Computed values

Task: estimate the GGA-PBEsol result for SnCdO3 (R32) (+2.25% uniaxial strain along [1-100], other dimensions held) (remark: doubtful).
Answer: hole mass (harmonic mean over directions) 1.740 m_e

Task: estimate the GGA-PBE result for 4H-SiC (P63mc).
Answer: hole mass (harmonic mean over directions) 0.615 m_e
Experimentally, SiC (P63mc) has a hole mass of 1 m_e (4H, density-of-states).

Task: estimate the GGA-PBE result for GaAlBN3 (P3m1) (at 2.5 GPa).
Answer: hole mass (harmonic mean over directions) 0.581 m_e

Q: What does GGA-PBEsol give for AlGe2TaO6 (Fm-3m) (remark: doubtful)?
A: The hole mass (harmonic mean over directions) is 0.412 m_e.

Task: estimate the TPSS result for Zn3CdO4 (Amm2).
Answer: hole mass (harmonic mean over directions) 0.261 m_e

Task: estimate the GGA-PBE result for AlScN2 (P3m1) (at 15 GPa).
Answer: hole mass (harmonic mean over directions) 0.410 m_e

Q: What does GGA-PBEsol give for CaBrCl (P2/m) (+2.4% biaxial strain in the (001) plane, other dimensions held)?
A: The hole mass (harmonic mean over directions) is 2.157 m_e, the energy relative to the unstrained cell is 6.297 meV/atom and the mean in-plane stress, positive in tension is 1.466 GPa.

Task: estimate the r²SCAN result for BePbS2 (P3m1) (remark: doubtful).
Answer: hole mass (harmonic mean over directions) 0.572 m_e

Task: estimate the LDA result for SnZnSi2O7 (C2).
Answer: hole mass (harmonic mean over directions) 1.918 m_e

Task: estimate the LAK result for alpha-Al2O3 (R-3c) (remark: doubtful).
Answer: hole mass (harmonic mean over directions) 1.291 m_e

Q: What does r²SCAN give for Ga2MnO4 (Fd-3m) (remark: not the ground state; doubtful)?
A: The hole mass (harmonic mean over directions) is 1.360 m_e.

Q: What does GGA-PBEsol give for SnGe3Si2N8 (Pm) (+1.6% uniaxial strain along [010]) (remark: doubtful)?
A: The hole mass (harmonic mean over directions) is 1.788 m_e.